Simulation summary

| compound | space group | system | functional | remark | calculated band gap Eg [eV] | measured |
|---|---|---|---|---|---|---|
| Ti2HfZr3Ge2P | Amm2 | - | DFT-LDA | - | 0.00 | - |
| AlInS2 | C2/m | - | GGA-PBEsol | - | 0.00 | - |
| BNbO4 | F-43m | (110) surface, 5.4 Å film | vdW-DF2 | - | 0.35 | - |
| MoV2SrO8 | C2/m | - | HSE | - | 0.78 | - |
| VZr2S4Te2 | Cm | freestanding sheet, 1 layer | HSE06+D3(BJ) | - | 0.00 | - |
| InSbO3 | R-3 | sheet, 2 layers | rev-vdW-DF2 | - | 3.03 | - |
| CoSb2-type RhP2 | - | - | evGW0@r²SCAN | - | 0.96 | optical gap = 1.0 eV (powder, 298 K, approximate, diffuse reflectance) |
| InSeO3F | P2_1/m | - | HSE | - | 4.41 | - |
| CuNb2Ti | P4mm | - | GGA-PBEsol | - | 0.00 | - |
| CN | Pnnm | (010) surface, 7.9 Å film | BLYP+D3(BJ) | - | 0.00 | - |
| Ti2Hf4Si3Ge | Amm2 | - | HSE | - | 0.00 | - |
| Ga2CuAu2 | Fmm2 | - | r²SCAN+SOC | - | 0.00 | - |
| Na4AlGaF10 | C2/m | - | AM05 | - | 5.86 | - |
| Sr2N2Cl | C2/c | (010) surface, 4.1 Å film | DFT-LDA | - | 0.00 | - |
| Zn2Sn2PBi3 | C2 | - | HSE | doubtful | 0.23 | - |
| Mo2Ti3 | - | thin (0001)-oriented layer, about 9 Å thick ({111} on the underlying cubic axes) | HSE12s | - | 0.00 | - |
| Mg2Pb3Se2Te3 | Immm | - | B1WC | - | 1.55 | - |
| NiPt2Ti3Si3 | P3m1 | (11-20) surface, 6.1 Å film | GGA-PBEsol | - | 0.00 | - |
| AgPd8 | - | thin (100)-oriented layer, about 8 Å thick ({110} on the underlying cubic axes), with Pt for the outermost Pd | GGA-PBEsol | - | 0.00 | - |
| Ac4CuAg3O4SeS3 | Cm | - | HSE | - | 2.21 | - |
| In2Ga3As4Bi | F222 | - | optB88-vdW | - | 0.00 | - |
| Sr4Ag | Fmmm | - | r²SCAN | - | 0.00 | - |
| Ga2MgSe3Te | C2 | - | HSE12 | - | 2.61 | - |
| ZnAuRh2Ba4 | P-6m2 | (11-20) surface, 4.5 Å film | HSE | - | 0.00 | - |
| Na2KP | Pmmn | (100) surface, 14.7 Å film | GW (G₀W₀@r²SCAN) | - | 1.03 | - |
| AlGa2P3 | C222 | - | HSE | - | 2.31 | - |
| Mg2ZnSi | Amm2 | (010) surface, 9.7 Å film | HISS | - | 0.00 | - |
| Ru5Ta2As | Pbam | (100) surface, 10.8 Å film | GGA-PBEsol | - | 0.00 | - |
| AlGaSc4N2 | P-6m2 | (11-20) surface, 4.8 Å film | HISS | - | 0.00 | - |
| Sb2STe2 | R-3m | freestanding sheet, 2 layers | TM | - | 0.54 | - |
| Sn2Cu2La3 | Immm | - | HSE | - | 0.00 | - |
| NpYSb2 | P4/mmm | (110) surface, 6.1 Å film | r²SCAN | - | 0.00 | - |